First-principles data

Compound	Space group	System	Functional	Remark	Result
the gas-phase reaction BH2OC(CH3)(CHC(CH3)(O)) → CH3C(O)CHCCH2 + BH2OH	-	-	ωB97M-V//PBE0-D3(BJ)	not checked against measurements	molar enthalpy of reaction at 298 K 203.4 kJ/mol
Al₃Sc (scandium trialuminide)	Pm-3m	sulfur in an interstitial position (Sᵢ)	r²SCAN + defect scattering theory	not checked against measurements; a host atom left its site as it relaxed	dilute-limit defect resistivity per at.% 22.2 μΩ cm per at.%
hydrogenated amorphous silicon carbon nitride (SiCN:H) with 39 at.% H (model composition Si₃₆N₂₂C₂₈H₅₄)	-	reaction Si-N + H2S → Si-SH + H-N of one molecule with one Si-N bond, at one 1.77 Å bond chosen for its low-energy transition state, attacked Si coordinated by 2 N and 2 C, leaving N by 1 H and 2 Si at 116° and 118° to that bond	r²SCAN+rVV10	barely checked against measurements; the glass is a bond-switching model; probably about 0.2 eV too low, to judge by coupled cluster on molecules; the highest of 2 saddles; the attacked bond doesn't fully break; a higher saddle may lie on the way	saddle-point energy (isolated molecule + pristine glass taken as zero) 0.13 eV; ΔE‡ relative to the molecule's lowest minimum beside the bond 0.56 eV
Ru + Au system (two neutral atoms in free space)	-	lowest-energy state found, zero impact parameter, as a function of c.m. collision energy	scalar-relativistic Hartree-Fock	not checked against measurements	minimum approach distance at an energy of 1000 eV 0.739 Å; minimum approach distance at an energy of 3000 eV 0.542 Å